[BEEF-vdW] In₃GaN₃Sb (Pm, No. 6): formation energy from the elements = 0.27 eV atom⁻¹